Ba2NiF6, slab cut parallel to the (0001) plane, thickness ≈ 9 Å, indices referred to the ordered cell by HISS → IP 7.39 eV
(100)-oriented orthorhombic RbHS surface (Cmcm), t_film = 7.3 Å by r2SCAN → IP 4.41 eV
(110)-oriented orthorhombic Sr2OTe surface (Cmcm), t_film = 8.1 Å by HISS+SOC → IP 4.80 eV
(11-20)-oriented hexagonal CsNiBr3 surface (P63/mmc), t_film = 7.4 Å by HSE06 → IP 6.69 eV
tetragonal Au2BrI (P42cm), two-dimensional (2D) nanosheet, 2 monolayers by HSE06+D3(BJ) (remark: doubtful) → IP 4.89 eV
(010)-oriented orthorhombic K2AgVS4 surface (Fddd), t_film = 12.8 Å by PBEsol → IP 4.79 eV
(010)-oriented R-Nb2O5 surface, t_film = 3.8 Å by r2SCAN → IP 7.03 eV [measured: Nb2O5 (phase not stated): ionisation energy = 7.79 eV]
(110)-oriented tetragonal GaTaO4 surface (I41md), t_film = 11.6 Å by HLE16 → IP 9.64 eV
(0001)-oriented rhombohedral YAgSSe surface (R-3m), t_film = 10.9 Å by PBEsol → IP 6.15 eV
(11-20)-oriented trigonal CaAg2S2 surface (P-3m1), t_film = 10.3 Å by N12-SX → IP 5.11 eV
monoclinic In3Ga3SSe5 (Cm), two-dimensional (2D) nanosheet, 1L nanosheet by r2SCAN+D3(BJ) (remark: doubtful) → IP 6.07 eV
LiSnBr3, neutral lithium vacancy defect (Vac_Li) in a sheet, 20-atom supercell by HSE06 (remark: doubtful) → IP 6.28 eV
(100)-oriented orthorhombic Ag2TeS surface (Cmc21), t_film = 11.1 Å by HSE06 → IP 5.30 eV
(001)-oriented alpha-NaSbS2 surface, t_film = 11.3 Å by HSEsol → IP 5.22 eV
(100)-oriented monoclinic CaTl2I4 surface (C2/m), t_film = 13.0 Å by TM (remark: doubtful: the cells may differ in a second way, such as a distortion that only some of them made, so their differences needn't come from the stated change) → IP 5.89 eV
InGeS3, substitutional tellurium on the sulfur site (Te_S) in a sheet, 16.7% Te-doped by LDA (remark: doubtful) → IP 6.16 eV
(11-20)-oriented rhombohedral InGaZnO4 surface (R3m), t_film = 8.3 Å by PBEsol → IP 6.11 eV
(110)-oriented tetragonal SrPbSe2 surface (P4/mmm), t_film = 9.2 Å by LDA → IP 4.58 eV
hexagonal SnAt2 (P63mc), two-dimensional (2D) nanosheet, 2 monolayers by rVV10 → IP 5.54 eV
monoclinic In4S2Se3Te (Pm), two-dimensional (2D) nanosheet, 2 monolayers by r2SCAN+D3(BJ) (remark: doubtful) → IP 6.09 eV
(11-20)-oriented trigonal LaPtSbO6 surface (P312), t_film = 10.5 Å by vdW-DF2 → IP 6.32 eV
(010)-oriented orthorhombic Rb2CdFCl3 surface (Immm), t_film = 12.9 Å by HSE12s → IP 7.26 eV
(001)-oriented monoclinic Li2TeS3 surface (P21/c), t_film = 11.5 Å by LDA → IP 5.51 eV
rhombohedral Tl2ZrBr6 (R-3), two-dimensional (2D) nanosheet, 2 monolayers by LDA → IP 6.85 eV